Calculated properties

| Compound | Space group | Theory | Result |
|---|---|---|---|
| Hf3ZrAu2 | P4mm | r2SCAN meta-GGA | lightness in the CIE L*a*b* color space 77; CIELAB red-green coordinate a* 1; CIE 1976 b* coordinate 0.00; C* 1 |
| monoclinic MgAl₂Br₈ | No. 15 | r2SCAN+rVV10 | number of electrons in occupied 3p states per Al atom 1.6; number of electrons in occupied 4p states per Br atom 5.4; Br 4p-band center vs. VBM (occupied states) -1.54 eV |
| monoclinic CeCr₄Am₃O₁₂ | No. 6 | HSE06 hybrid DFT | calculated E_g^dir 2.12 eV |
| CuZnAuF6 | C2/c | r2SCAN meta-GGA | calculated E_g^dir 1.12 eV; calculated band gap with SOC 1.11 eV |
| monoclinic Rb₂TlInBr₄ | No. 10 | HSE06 hybrid DFT | calculated E_g^dir 3.50 eV; calculated band gap with SOC 3.33 eV; calculated spin-orbit-corrected direct band-gap energy 3.39 eV |
| monoclinic Hg₂Ge₂As₃P | No. 5 | HSE06 hybrid DFT | calculated energy band gap 0.0 eV |
| monoclinic Ac₃Tc₂O₁₀ | No. 12 | r2SCAN meta-GGA | conduction-band effective mass along b 1.8 m₀; m_e* along a 2.8 m₀; electron effective mass perpendicular to the ab plane 11 m₀ |
| tetragonal CrMnFeGa | No. 119 | r2SCAN meta-GGA | optical dielectric constant (real part, 633 nm) -1.7; ε_2 at 633 nm 29 |